Computed values

crystal, symmetry, case, theory, remark, result
W3NbS7Se, "P3m1, #156", "substitutional I on the Se site, site fraction 1/4", rev-vdW-DF2, -, substitution energy 0.11 eV
CsClF6, R-3m, "(11-20) surface, 5.7 Å film", r2SCAN meta-GGA, -, electron affinity 4.48 eV
Ga4CoIrSc2 (010) surface, "Amm2, #38", 8.1 Å thin film, PET-OMat-S (machine-learned potential), -, surface energy 1.45 J/m2
Cu2V (10-10) surface, "P6/mmm, #191", 17.9 Å thin film, r2SCAN meta-GGA, -, mean distance to the nearest neighbour 2.397 Å; distance between the film's outermost nuclei 16.77 Å; shortest distance between two atoms 2.395 Å
In8Bi4SeS3, C222, -, BEEF-vdW, doubtful: it includes the strain energy of another functional's geometry, energy of mixing from In2BiSe and In2BiS in the I41/amd structure 1.467 meV/atom
BiMnO4 (010) surface, "Cmmm, #65", 13.5 Å thin film, HSE06 hybrid DFT, -, magnetic moment 0.50 μB/atom
Ni2PdFe2Mn, -, "thin film exposing the (110) face, thickness: approx. 7 Å, indexing: ordered cell, substitution: V for outermost Mn", r2SCAN meta-GGA, -, magnetic moment 1.81 μB/atom
Ni2Zr2GeSb, "I-42d, #122", -, DFT (PBEsol), -, volume 17.5 Å³/atom
Co5Fe (010) surface, "Cmmm, #65", 21.0 Å thin film, HSE06 hybrid DFT, -, theoretical band gap 0.00 eV
Nb5Ge, "Cmmm, #65", "neutral Nb vacancy (site 1 of 3), 24-atom cell, Ge-rich growth conditions", r2SCAN meta-GGA, -, formation energy 1.40 eV
beta-Nb2C (10-10) surface, -, 6.2 Å thin film, HSE06 hybrid DFT, doubtful: it includes the strain energy of another functional's geometry, surface energy 3.17 J/m2
TiMgN2, "R-3m, #166", -, r2SCAN meta-GGA, -, lattice constant a 3.010 Å; lattice constant c 14.94 Å; density 4.257 g/cm³; mean distance to the nearest neighbour 2.110 Å; shortest distance between two atoms 2.080 Å
CrKS2 (10-10) surface, "P-3m1, #164", 6.2 Å thin film, r2SCAN meta-GGA, -, surface energy 0.55 J/m2
PdSr2, "I4/mcm, #140", -, vdW-DF-cx, -, theoretical band gap 0.00 eV
In4MgLiSr6, "C2/m, #12", -, DFT (PBEsol), -, density of states within about 0.4 eV of the Fermi level 0.707 states/eV per atom; shear modulus (Hill average) 16.62 GPa; Young's modulus (Hill average) 41.20 GPa; energy of mixing from Sr3MgIn2 and Sr3LiIn2 in the Cmmm structure -0.795 meV/atom; Poisson's ratio (Hill average) 0.239; longitudinal speed of sound in a polycrystal 3.365 km/s
PtCoCa2N, "P4/mmm, #123", -, HSE06 hybrid DFT, "doubtful: a missing or small moment may come from starting with too little spin, or none", density of states within about 0.4 eV of the Fermi level 0.255 states/eV per atom